Computed values

MACE-MPA-0 (machine-learned potential) gives Pb$_2$Sn$_2$ZnNi$_2$ [#8] an energy of mixing from Ni2ZnSn4 and Ni2ZnPb4 in the R-3m structure of 18.98 meV/atom.